Calculated properties

Calculations on Fe3Ga2 (R-3m) with PET-OMat-S (machine-learned potential) yield a frequency of the lowest Γ-point optical mode (negative values denote imaginary frequencies) of 144.6 1/cm.
Calculations on Sn substituting for Al in Mg3Zn8Al (R3m) (1 in 4) with r2SCAN meta-GGA yield a unit cell dimension a of 5.145 Å, a lattice parameter c of 25.23 Å, an average of the 16 shortest interatomic distances from the doping site of 3.101 Å and a per-atom volume change ΔV/V_0 of 1.466 %.
Calculations on a substitutional Ga impurity at the Si site (Ga_Si) in trivanadium silicide (V3Si) (C2) (1/8 substitution) with r2SCAN meta-GGA yield a substitution energy of 1.3 eV.
Calculations on the (110) surface of Ti5Mo3 (P4/mmm) (4.5 Å film) with PET-OMAD-S (machine-learned potential) yield a γ_surf of 2.1 J/m2.
Calculations on a substitutional Cl impurity at the Se site (Cl_Se) (site 1 of 7) in SSe7Sn3Zr (P1) (1/14 substitution) with HSE06+D3(BJ) (remark: doubtful: it includes the strain energy of another functional's geometry) yield a substitution energy of -1.3 eV.
With HSE06 hybrid DFT, we obtain for the (001) surface of barium platinum silicide BaPt4Si4 (I4/m) (t_film = 4.6 Å) a calculated energy gap of 0.0 eV.
Calculations on the (110) surface of CuPtSb (F-43m) (10.7 Å film) with r2SCAN+SOC yield a work function of 4.8 eV.
With r2SCAN meta-GGA, we obtain for neutral H at an interstitial site (H_i) in CdS7SeZn7 (Pm) (32 atoms/cell) a maximum change in position of a host atom of 0.219 Å.
Calculations on the lithium yttrium scandium selenide Li2YScSe4 (P2/m) with SCAN+rVV10 yield a calculated maximum gap around the Fermi energy of 1.695 eV and a calculated energy of the lowest unoccupied state relative to the highest occupied state of 1.695 eV.
Calculations on Sc substituting for Mo in ZrMo2VS8 (Imm2) (1 in 4) with PET-OMat-S (machine-learned potential) (remark: doubtful: it includes the strain energy of another functional's geometry) yield a substitution energy of -0.3 eV.
Calculations on CsRu2P2 (I4/mmm) with r2SCAN meta-GGA yield a volume of 23 Å³ per atom.
Calculations on a substitutional Se impurity at the Cu site (Se_Cu) in strontium copper oxide SrCu2O2 (Fddd) (1/12 substitution) with rev-vdW-DF2 yield a total magnetic moment per cell of 0.947 Bohr magnetons and a maximum local spin moment of 0.249 Bohr magnetons.